DFT results

DFT (LDA) gives orthorhombic Hf3Co2RuB3 in Amm2 an energy of mixing from HfRuB and HfCoB in the P-62m structure of 10.02 meV/atom.